{"formula": "hexagonal YPdP", "sg": "P6_3/mmc", "case": "+3% biaxial strain in the (0001) plane, other dimensions held", "xc": "HISS", "remark": "without LO-TO splitting", "highest optical phonon frequency at Γ [1/cm]": 257}
{"formula": "Pb3HgS3Te", "sg": "Pmm2", "xc": "HSE06", "CBM effective mass [m_e]": 0.30}
{"formula": "cubic BaSrAuSb", "sg": "F-43m", "xc": "PET-MAD-S 1.6 (machine-learned potential)", "remark": "without LO-TO splitting", "highest optical phonon frequency at Γ [1/cm]": 108}
{"formula": "La3YSe6", "sg": "P3m1", "xc": "HSE06", "lowest zone-centre optic mode frequency (negative when imaginary) [1/cm]": 43.93}